Simulation summary

r2SCAN+rVV10 on rev-vdW-DF2 geometries predicts that an ordered monolayer of the phosphonic acid C8H19O3P (R-PO(OH)2 → RPO3H* + H*, R = octyl, H* on a surface anion) on unmodified HfO2(-111) in the monoclinic phase (remark: this kind of calculation missed its lab check; at one density or more, a proton has passed between the heads, so the equation gives their average form; at one density or more, protons moved, so the layer isn't quite the equation's product) has a packing density with the lowest energy per molecule (out of 2.29 and 4.58) of 2.29 molecules/nm².